ditantalum silicide (Ta<sub>2</sub>Si) [I4/mcm], (111) surface orientation, [10-1] transport direction, no grain boundaries, purely diffuse surface scattering / r2SCAN + a Boltzmann size-effect model (remark: not checked against measurements; its bulk resistivity comes from a calculation that missed its lab check) / thin-film resistivity at 295 K (5 nm thick): 55.0 μΩ cm / thin-film resistivity at 295 K (10 nm thick): 45.6 μΩ cm / thin-film resistivity at 295 K (20 nm thick): 40.9 μΩ cm
Ni2In3 [P-3m1], (11-20) top surface, current along [0001], single crystal with fully diffuse surfaces / r2SCAN + a Boltzmann size-effect model (remark: not checked against measurements; its bulk resistivity comes from a calculation that missed its lab check) / thin-film resistivity at 295 K (5 nm thick): 20.4 μΩ cm / thin-film resistivity at 295 K (10 nm thick): 15.8 μΩ cm / thin-film resistivity at 295 K (20 nm thick): 12.9 μΩ cm
V<sub>2</sub>GaC [P6<sub>3</sub>/mmc], (10-10) single crystal, in-plane transport perpendicular to [-12-10], fully diffuse surface scattering (p = 0) / r2SCAN + a Boltzmann size-effect model (remark: not checked against measurements; its bulk resistivity comes from a calculation that missed its lab check) / thin-film resistivity at 295 K (5 nm thick): 62.1 μΩ cm / thin-film resistivity at 295 K (10 nm thick): 52.3 μΩ cm / thin-film resistivity at 295 K (20 nm thick): 47.1 μΩ cm
Li2PdGa [F-43m], (110) top surface, current in that plane and perpendicular to [1-10], single crystal with fully diffuse surfaces / r2SCAN + a Boltzmann size-effect model (remark: not checked against measurements; its bulk resistivity comes from a calculation that missed its lab check) / thin-film resistivity at 295 K (5 nm thick): 16.4 μΩ cm / thin-film resistivity at 295 K (10 nm thick): 12.7 μΩ cm / thin-film resistivity at 295 K (20 nm thick): 10.7 μΩ cm
Ta<sub>3</sub>Be<sub>2</sub> [P4/mbm], monocrystalline, zero surface specularity, mean over crystallographic orientations / PBEsol + a Boltzmann size-effect model (remark: not checked against measurements; its bulk resistivity comes from a calculation that missed its lab check; the phonons aren't converged) / thin-film resistivity at 295 K (5 nm thick): 44.3 μΩ cm / thin-film resistivity at 295 K (10 nm thick): 39.3 μΩ cm / thin-film resistivity at 295 K (20 nm thick): 36.9 μΩ cm / thin-film resistivity at 295 K (50 nm thick): 35.5 μΩ cm
Ni<sub>2</sub>Ga<sub>3</sub> [P-3m1], (0001) single crystal, in-plane transport perpendicular to [11-20], fully diffuse surface scattering (p = 0) / r2SCAN + a Boltzmann size-effect model (remark: not checked against measurements; its bulk resistivity comes from a calculation that missed its lab check) / thin-film resistivity at 295 K (5 nm thick): 15.5 μΩ cm / thin-film resistivity at 295 K (10 nm thick): 10.9 μΩ cm / thin-film resistivity at 295 K (20 nm thick): 8.41 μΩ cm
L12 NbZn<sub>3</sub>, monocrystalline, zero surface specularity, mean over crystallographic orientations / PBEsol + a Boltzmann size-effect model (remark: not checked against measurements; its bulk resistivity comes from a calculation that missed its lab check) / thin-film resistivity at 295 K (5 nm thick): 24.1 μΩ cm / thin-film resistivity at 295 K (10 nm thick): 17.6 μΩ cm / thin-film resistivity at 295 K (20 nm thick): 14.1 μΩ cm / thin-film resistivity at 295 K (50 nm thick): 11.9 μΩ cm
C40 niobium disilicide, (10-11) single crystal, in-plane transport perpendicular to [-12-10], fully diffuse surface scattering (p = 0) / r2SCAN + a Boltzmann size-effect model (remark: not checked against measurements; its bulk resistivity comes from a calculation that missed its lab check) / thin-film resistivity at 295 K (5 nm thick): 57.7 μΩ cm / thin-film resistivity at 295 K (10 nm thick): 42.3 μΩ cm / thin-film resistivity at 295 K (20 nm thick): 34.1 μΩ cm